With HSE06, we obtain for Rb3Ta(O2)4 (I-42m) a calculated energy band gap of 5.48 eV.

With r2SCAN, we obtain for the (010) surface of Li5TaO5 (C2/m) an ionization energy of 5.72 eV.

Calculations on InSnBr3 (R3c) with HSE06 yield a calculated energy band gap of 3.58 eV.

With r2SCAN, we obtain for Lu2IrIn (Fm-3m) a ρ_calc of 12.84 g/cm³, an energy relative to the most stable decomposition products of 137 meV per atom, a cohesive energy (E_coh) of 5.23 eV atom⁻¹ and a density of states at the Fermi level of 0.46 per eV per atom.

With HSE06, we obtain for Sr3Ga2O6 (I4/mmm) a calculated energy band gap of 2.86 eV.

Calculations on the VMnFe4Si2(11-20) surface (R-3m) with r2SCAN yield a surface energy γ of 2.54 J m⁻².

With HSE06, we obtain for orthorhombic LaYO3 (Pnma) a calculated min. direct gap of 6.34 eV.

Calculations on Y6Ir5 (Immm) with r2SCAN yield an E_f of -0.85 eV atom⁻¹.